- K5LaBi4Te10 (C2/m): a fit to the RPA's screening (on r2SCAN's bands) range-separation parameter μ 1.11 Å⁻¹